CaO3Sr2 (Fddd); DFT-r2SCAN; ρ_calc: 4.55 g cm⁻³; energy above the lowest-energy combination of other phases: 26 meV per atom; E_coh: 5.39 eV atom⁻¹
sphalerite (zinc(II) sulfide); the study of doping limits (r2SCAN+rVV10, against HSE06's band edges); E_C − E_F at the n-type doping limit: 0.19 eV; lowest Fermi level attainable by p-type doping, referenced to the VBM: -0.41 eV
HfPd5 (Cmmm), (131) slab; DFT-r2SCAN (remark: on (131), with the saddle 0.71 eV below the gas); r2SCAN H2O(g) dissociative chemisorption barrier: 0.00 eV
SrLa2O4 (Pnma); DFT-r2SCAN; enthalpy of formation: -3.44 eV atom⁻¹
Li24Nb7O32Tc (Cm); DFT-HSE06; computed bandgap energy: 2.04 eV
Ca2N4SrW (Pbca), Na-for-Ca substitution; the study of a defect in DD-RSH-CAM (with r2SCAN's lattice and size correction); donor ionisation energy E_C − E_D calculated with DD-RSH-CAM: 3.30 eV; DD-RSH-CAM acceptor ionisation energy of the defect, measured from the valence band edge: 1.11 eV; deepest defect level from the nearest band edge (DD-RSH-CAM): 1.11 eV
barium metagermanate (BaGeO3) (P212121), start: r²SCAN, carriers: electrons; G₀W₀@r2SCAN, with spin-orbit coupling where it matters, at 300 K; m*_DOS (electrons, G0W0): 0.37 m_e
CaO6Sr2U (P21/c); r2SCAN (on a learned potential's structures, which DFT didn't relax again where its forces were small, with any size correction from that potential's own relaxations) (remark: here with no correction for the supercell's size); 3D percolation barrier for interstitial H migration: 0.59 eV
Ga4MgV2 (I4/mmm), H interstitial defect; DFT-r2SCAN; binding energy of an extra hydrogen atom to the host lattice: -0.29 eV; ΔV_rel(H_i): 1.9 Å³; net spin moment change of the simulation cell after inserting one hydrogen atom: 0.00 Bohr magnetons
GaO3Si (P43212); HSE06 with spin-orbit coupling; computed bandgap energy: 4.40 eV
Al9Ni2Y3 (Immm); DFT-r2SCAN; net magnetic moment μ: 0.00 μB/atom
Y4Mg3Zn (P4/mmm), (100) surface; r2SCAN+rVV10; specific surface energy: 1.22 J/m²
CuGe3Nd2 (Fmmm), (110) slab; DFT-r2SCAN; specific surface energy: 1.01 J/m²
AuCsSe3Sn (C2/m); r2SCAN+rVV10; incompressibility: 17 GPa
inverse spinel NFO (Imma); r2SCANh; V/N: 10.2 Å³ per atom
Cu3Pd13S7 (R3m); DFT-r2SCAN; V/N: 15.4 Å³ per atom